Computed values

We ran DFT (PBEsol) on monoclinic Ta₂NbPC₂ (space group Pm) (on the lattice of Ta2NbPN2) and found that its near-Fermi-level density of states (DOS, window half-width ≈ 0.2 eV) is 0.581 states/eV per atom.
When anti-rutile dititanium nitride (-1.6% biaxial strain in the (001) plane) is calculated with DFT (PBE), the near-Fermi-level density of states (DOS, window half-width ≈ 0.2 eV) is 0.498 states/eV per atom, the strain energy per atom is 9.865 meV/atom and the avg. in-plane stress (+ = tension) is -7.512 GPa.
When monoclinic Sc₄SeTe₅ (space group Cm) (at 4 GPa) is calculated with rev-vdW-DF2, the near-Fermi-level density of states (DOS, window half-width ≈ 0.2 eV) is 0.089 states/eV per atom.
When orthorhombic Mg₂ScTa (space group Pmm2) (+2.4% biaxial strain in the (001) plane) is calculated with DFT-LDA, the volume per atom is 20 Å³/atom.
When trigonal MgZn₃S₂Se₂ (space group P3m1) (-2.25% uniaxial strain along [0001]) is calculated with r2SCAN meta-GGA, the min. optical phonon freq. at Γ (imag. as negative) is 45.14 1/cm.
We ran DFT (PBE) on MnCoSn4 (space group I422) (+1.5% biaxial strain in the (110) plane) (remark: doubtful) and found that its net magnetic moment μ is 0.0 Bohr magnetons per atom.
When rhombohedral Ni₄AgCuSn₂ (space group R3̄m) (+0.75% biaxial strain in the (10-10) plane) is calculated with DFT (PBEsol), the calculated energy band gap is 0.0 eV.
When tetragonal Na₅CoSO₂ (space group P4/mmm) (-1% biaxial strain in the (001) plane) is calculated with DFT (PBE), the strain along the (001) plane normal is 0.440 %.